| Crystal | Symmetry | System | Functional | Remark | Result |
|---|---|---|---|---|---|
| PtSi | Pnma | free-standing 0.54 nm thick (010) film, 3 atomic layers, 300 K, current along [001] | RPBE on rescaled r2SCAN geometries | not checked against measurements | ballistic conductance per unit width for a Fermi level shift of -0.2 eV 3.57 G₀/nm; ballistic conductance per unit width for a Fermi level shift of -0.1 eV 3.44 G₀/nm; ballistic conductance per unit width for a Fermi level shift of +0.1 eV 2.98 G₀/nm; ballistic conductance per unit width for a Fermi level shift of +0.2 eV 3.11 G₀/nm |
| clean TiN(100) slab | - | surface Ti atom (bonded to 5 N, and to O of the adsorbate; 0.1 Å below the adsorbate-free surface's top heavy atom; one of 2 alike) beside intact adsorbed hexafluoroacetylacetone (enol), surface coverage 0.86 nm⁻² | PBEsol ΔSCF on r2SCAN+rVV10 geometries | its lab check passed, but had no case like this; at best metastable, as a reacted form is lower | binding energy offset of the titanium 2p3/2 photoemission peak from the substrate's own peak 0.22 eV |
| amorphous WO3 with 4.1 × 10¹⁴ OH/cm² (model of W native oxide) | - | reaction butanal → butanal* (bound by its C and its O), 1.46 nm² supercell, gas pressure 10 Pa | transition-state theory on rev-vdW-DF2//r2SCAN+rVV10 | this method missed its lab check on sticking probabilities; a higher saddle may lie on the way; an unconfirmed saddle; from a constrained structure, not a true saddle; one patch of a glass that a learned potential made; with estimated vibrations | log10(k/s⁻¹) from the adsorbed state at 250 °C 1.8 |
| CsCl-type IrAl(110) with surface roughness modeled by 0.25 monolayer of host atoms added at random lattice positions | - | mean of 2 realizations, slab cross-section 101 Å² | PBEsol + Boltzmann transport | the same calculation in r2SCAN missed its lab check on pure metals; a wider cell would probably scatter more | 1 − p, with p the Fuchs specularity parameter (0 for specular reflection) 0.519; surface-scattering contribution to the resistivity–thickness product per surface, thick-film limit, averaged over current directions 21.20 μΩ cm nm; surface-scattering contribution to the resistivity–thickness product per surface, thick-film limit, current along [001] 19.35 μΩ cm nm; surface-scattering contribution to the resistivity–thickness product per surface, thick-film limit, current along [1-10] 22.95 μΩ cm nm |
| α-Al2O3(0001), hydroxylated, 15.3 bridging OH groups/nm² | - | reaction O-AlMe(OiPr)* + H2O → O-Al(OH)(OiPr)* + CH4 (co-reactant's ligand exchange; following O-H* + AlMe2(OiPr) → O-AlMe(OiPr)* + CH4; the grafted Al is bonded to one O and one OH of the surface), 1.37 nm² surface cell | HSE06-D3(BJ)//r2SCAN+rVV10 | not checked against measurements | E_ads before reaction (negative = bound) -0.78 eV; reaction energy ΔE, separated reactants → separated products -1.44 eV; reaction energy to the adsorbed product state, referenced to the separated reactants, before desorption -1.70 eV; ΔE_des of the gaseous product 0.26 eV |
| amorphous TiO2 with 4.1 OH per nm² | - | reaction C2H5O* + H2O → EtOH + OH* at a full inhibitor layer of ethanol (bound by EtOH + OH* → C2H5O* + H2O; 4.1 per nm²), 1.46 nm² cell, gas at 10 Pa | transition-state theory on optB88-vdW//r2SCAN+rVV10 | r2SCAN+rVV10 missed its lab check on layers' densities and losses; one patch of a glass that a learned potential made | Arrhenius activation energy at 250 °C, relative to the adsorbed state 0.75 eV; log10(k/s⁻¹) from the adsorbed state at 250 °C 5.6; log10 of the reverse rate constant in s⁻¹ at 250 °C 10.8; Arrhenius activation energy for product desorption into the gas phase at 250 °C 0.63 eV; log10 of the rate coefficient for desorption of the gaseous product in s⁻¹ at 250 °C 11.5; log10 of the reaction probability at 250 °C -4.6 |
| gaseous Rh(allyl)3 | - | - | ωB97M-V//PBE0-D3(BJ) | - | ground-state spin multiplicity, M = 2S + 1 1 |
| (103) symmetric tilt boundary with tilt axis [010] in C11b WSi2 | - | - | DFT (r2SCAN) | - | minimum Si–Si separation 2.58 angstrom; minimum Si-W internuclear distance 2.58 angstrom; minimum W–W separation 3.20 angstrom |
| cubic Cu | Fm-3m | solute element Sn at the (111)-oriented free surface, Sn substituting for an edge Cu atom of the close-packed B-type step (triangular microfacet) on unreconstructed vicinal (332), terrace width 11.7 Å, one Sn per 7.6 Å of step | DFT (PBEsol) | converged only to about 0.04 eV | work-function shift Δφ with respect to the clean surface 0.01 eV |
| the third transition state in the aqueous cleavage of the Ga-O bond of Ga(OH)2(H2O)-OGa(OH)2(H2O) (a cluster model of Ga2O3) by HF2⁻ | - | 3 further explicit waters, etchant at 1 mol/L, a path on which the metal first binds the new group; at this point: Ga-O breaks | B3LYP-D4/C-PCM | - | Ga(central)–O(leaving) bond length 2.704 angstrom; magnitude of the unstable-mode frequency 86 cm-1 |
| formation of the CoCl2⁺/Br⁻ ion pair in electron collisions with free CoCl2Br molecules | - | - | PBE0-D3(BJ)//ωB97X-D3(BJ) | not checked against measurements | thermodynamic threshold (T = 0 K) 8.55 eV |
| NH2/NH-terminated amorphous Si3N4 (4.3 NH2/nm², 4.3 NH/nm²) | - | reaction [C4H7O2]* + MoCl5 → Cl* + [C4H7O2]MoCl4 at a full inhibitor layer of butanoic acid (bound by nPrCOOH + NH2* → C4H7O2* + NH3; 4.3 per nm²), 1.16 nm² supercell, gas pressure 10 Pa | transition-state theory on HSE06-D3(BJ)//r2SCAN+rVV10 | not checked against measurements; a structure isn't fully relaxed; from a constrained structure, not a true saddle; its edge-sharing tetrahedra may be unusually reactive; its electronic state is in doubt; one patch of a glass that a learned potential made; other bonds change too; the slab has a lower form; with estimated vibrations | log10(k/s⁻¹) from the adsorbed state at 400 °C -21.3 |